Ba3Hf2O7 member of the Ruddlesden-Popper homologous series, (001) film, -2% equibiaxial in-plane strain, Ccce phase by r2SCAN+rVV10 (remark: not checked against measurements; its symmetry isn't settled) => effective CN of Hf atoms 5.9, largest hafnium shift from the ideal position 0.02 Å, largest oxygen shift from the ideal position 0.05 Å
non-polar orthorhombic (Pbcn) Hf0.5Zr0.5O2 with N on 1.56% of the anion sites and F on 1.56% of the anion sites, cell and ions relaxed to zero stress, single Hf16Zr16O62NF SQS cell by r2SCAN+rVV10 => average effective coordination number of Hf 5.8, mean interatomic distance from Hf to its bonded neighbors 2.083 Å, average effective coordination number of Zr 5.7, mean interatomic distance from Zr to its bonded neighbors 2.095 Å, average effective coordination number of O 2.9, mean interatomic distance from O to its bonded neighbors 2.088 Å
nonpolar orthorhombic HfO2 (space group Pbcn) containing uncompensated V_O on 1.56% of the O sites, constrained to polar-phase (001) (ε_biaxial = 0%), own most stable orientation, Hf32O63 per cell by r2SCAN+rVV10 => average effective coordination number of Hf 5.8, mean interatomic distance from Hf to its bonded neighbors 2.091 Å, average effective coordination number of O 2.9, mean interatomic distance from O to its bonded neighbors 2.091 Å
antipolar orthorhombic (Pbca) Hf0.5Zr0.5O2 with uncompensated vacancies on 1.56% of the O sites, clamped to the polar phase's (111) plane at -2% biaxial strain, in its own lowest orientation, one quasi-random Hf16Zr16O63 cell by r2SCAN+rVV10 => average effective coordination number of Hf 6.8, mean interatomic distance from Hf to its bonded neighbors 2.122 Å, average effective coordination number of Zr 6.6, mean interatomic distance from Zr to its bonded neighbors 2.130 Å, average effective coordination number of O 3.4, mean interatomic distance from O to its bonded neighbors 2.124 Å